Simulation summary

UEr2Ca3N6 (space group C2/m) by r2SCAN meta-GGA -> energy separation ΔE to the next valence band 0.01 eV
K2TeSe (space group Pnma) by r2SCAN+rVV10 -> mean K Bader volume 22.7 Å3, mean Te Bader volume 50.9 Å3, mean Se Bader volume 38.8 Å3
Ga2Rh3Co (space group P4/mmm) by r2SCAN meta-GGA -> density of electronic states at ε_F 0.52 per eV per atom
SrGeOS (space group Pbcm) by r2SCAN meta-GGA -> energy separation ΔE to the next valence band 0.00 eV
Ho2EuS4 (space group Pnma) by r2SCAN meta-GGA -> density of states effective mass for electrons 0.75 m_0, CB effective density of states at 300 K 1.6e+19 per cm³, energy separation to the next conduction band of the same spin 0.25 eV, density-of-states mass m_d* for holes 41 m_0, N_V (300 K) 6.5e+21 per cm³, separation of the two highest valence bands in the VBM spin channel 0.00 eV
C28H38Cl2Cu2N2P2PtS2 (space group P-1) by r2SCAN with spin–orbit coupling -> valence-band spin splitting 0.00 meV, linear spin-splitting coefficient for holes 0.00 eV Å, conduction-electron spin splitting 0.00 meV, spin-splitting strength α in the conduction band 0.00 eV Å
CoAg2F5 (space group Pbam) by r2SCAN+U+rVV10 -> saturation magnetic polarisation J_s 0.48 T, electron spin polarisation at ε_F -100 %
Cs2RbYBr6 (space group P21/c) by r2SCAN+rVV10 -> per-atom electron population of the occupied Cs(5p) states 6.0, DOS-weighted average of E − E_VBM over occupied Cs 5p states -6.28 eV, per-atom electron population of the occupied Rb(4p) states 6.0, DOS-weighted average of E − E_VBM over occupied Rb 4p states -8.81 eV, per-atom electron population of the occupied Y(4d) states 1.7, per-atom electron population of the occupied Br(4p) states 5.6
DyB2C2 (space group P4/mbm) by r2SCAN meta-GGA -> enthalpy of formation -0.55 eV/atom
Ba4SrU3O12 (space group C2) by r2SCAN+U -> electron mass 2° off the a-axis 1.3 m_0, electron m* (∥ b) 7.5 m_0, electron effective mass in a direction tilted 2 degrees from the perpendicular to the ab plane 12 m_0
VTl3Cl6 (space group P2_1/c) by r2SCAN+U+rVV10 -> average volume per atom 27.9 Å³/atom
Ga4Nb2Y (space group I4/mmm) by r2SCAN meta-GGA -> mean Y Bader volume 15.6 Å3, mean Nb Bader volume 17.0 Å3, mean Ga Bader volume 19.0 Å3
YTbGeBr2 (space group P3m1) by r2SCAN+rVV10 -> enthalpy of formation -1.70 eV/atom
Ru3Zr3Ge2B (space group P-62m) by r2SCAN meta-GGA -> density of electronic states at ε_F 0.35 per eV per atom
MoCr2NaF8 (space group C2/m) by r2SCAN+U -> average volume per atom 13.5 Å³/atom
BiCdInBr6 (space group P-31c) by r2SCAN+rVV10 -> In-site V_zz -0.24 ×10²¹ V/m², In quadrupolar asymmetry parameter η_Q 0.00, modulus of the indium nuclear quadrupole coupling e²Qq/h 4.50 MHz, highest In NQR frequency 0.750 MHz, Br-site V_zz -20.8 ×10²¹ V/m², Br quadrupolar asymmetry parameter η_Q 0.50
Y2PaMoO8 (space group Cmmm) by r2SCAN shifted to the HSE06 gap -> static refractive index n(0) 2.10, high-frequency relative permittivity 4.43, index of refraction at 589 nm 2.18, birefringence in the long-wavelength limit 0.208, Δn at 589 nm 0.214, threshold energy for direct absorption of 1 per micrometer 2.84 eV
TlIn2TaCl8 (space group P-1) by r2SCAN+rVV10 -> mean Tl Bader volume 33.1 Å3, mean In Bader volume 31.3 Å3, mean Ta Bader volume 10.9 Å3, mean Cl Bader volume 30.6 Å3
CoTmSi2 (space group Cmcm) by r2SCAN meta-GGA -> enthalpy of formation -0.75 eV/atom
La5ZnSn2 (space group I4/mcm) by r2SCAN meta-GGA -> 11 component of the elastic stiffness tensor in Voigt notation 81.7 GPa, 12 component of the elastic stiffness tensor in Voigt notation 19.4 GPa, 13 component of the elastic stiffness tensor in Voigt notation 37.8 GPa, 33 component of the elastic stiffness tensor in Voigt notation 38.6 GPa, 44 component of the elastic stiffness tensor in Voigt notation 22.9 GPa, 66 component of the elastic stiffness tensor in Voigt notation 21.8 GPa
PdLa2Ge3 (space group Pmm2) by r2SCAN meta-GGA -> per-atom electron population of the occupied Ge(4s) states 1.3, mean energy of the filled germanium 4s states measured from the Fermi level -8.78 eV, per-atom electron population of the occupied Ge(4p) states 2.8, mean energy of the filled germanium 4p states measured from the Fermi level -2.83 eV
CuCo2P2O8 (space group P-1) by HSE06 hybrid DFT -> calculated minimum direct energy gap 3.47 eV
Al19Ni5U3 (space group Cmcm) by r2SCAN meta-GGA -> enthalpy of formation -0.43 eV/atom
Ga3Sr3N5 (space group P-1) by r2SCAN meta-GGA -> energy separation ΔE to the next valence band 0.13 eV
Sc3YSe6 (space group P2_1/m) by r2SCAN shifted to the HSE06 gap -> calculated absorption edge offset above E_g 0.54 eV, threshold energy for direct absorption of 10 per micrometer 2.63 eV, α at 589 nm (direct transitions only) 3.7 per μm, η_max of an ideal 0.5 μm thick solar cell (direct transitions only) 21.2 %
Au2GaAl (space group R3m) by r2SCAN meta-GGA -> per-atom electron population of the occupied Al(3p) states 2.1, mean energy of the filled aluminum 3p states measured from the Fermi level -4.21 eV
beta-Cu4BaS3 by r2SCAN meta-GGA -> per-atom electron population of the occupied Ba(5p) states 6.0, DOS-weighted average of E − E_VBM over occupied Ba 5p states -13.63 eV, per-atom electron population of the occupied Cu(3d) states 9.8, DOS-weighted average of E − E_VBM over occupied Cu 3d states -2.73 eV, per-atom electron population of the occupied S(3p) states 5.1, DOS-weighted average of E − E_VBM over occupied S 3p states -4.17 eV
SnAuTe (space group Pmn2_1) by r2SCAN+rVV10 -> minimum gold–tin bond distance d_min 2.74 Å, minimum gold–tellurium bond distance d_min 2.82 Å
HgNa4I4 (space group I4/m) by r2SCAN shifted to the HSE06 gap with spin–orbit coupling -> n_o(589 nm) 1.94, refractive index n_c at 589 nm 1.91
GdRbSiS4 (space group Pnma) by r2SCAN+rVV10 -> ΔE_hull 8 meV atom⁻¹, cohesive energy 4.83 eV/atom, calculated density 3.75 g cm⁻³; vs experiment: GdRbSiS4 (orthorhombic): density 3.696 g/cm³ (single crystal, calculated from X-ray cell)
GaMgCe (space group P-62m) by r2SCAN meta-GGA -> magnetization M 0.00 μB per atom
TiMnGaC (space group P-3m1) by r2SCAN meta-GGA -> per-atom electron population of the occupied Ga(4p) states 2.3, mean energy of the filled gallium 4p states measured from the Fermi level -3.17 eV, per-atom electron population of the occupied C(2p) states 3.4, mean energy of the filled carbon 2p states measured from the Fermi level -4.36 eV